Simulation summary

| Compound | Case | Theory | Remark | NQCC C_Q for Ga-71 [MHz] | EFG asymmetry parameter η |
|---|---|---|---|---|---|
| amorphous InGaZnO₄ (a-InGaZnO₄) | Ga atom (neighbours O at 1.82, 1.86 and 1.87 Å; H at 1.60 Å; nearest metal Ga at 3.14 Å; 1.6 Å from the defect) at an O vacancy holding two H (charge 0; as two H on metals; the missing O was bonded to 1 In, 1 Ga and 1 Zn; nearest metals Ga at 1.8 Å, Zn at 2.2 Å, In at 2.3 Å, Zn at 2.8 Å and Ga at 3.6 Å) | r²SCAN | such values missed their lab check; a learned potential made the glass; includes a lasting rearrangement of the glass | -7.8 | 0.62 |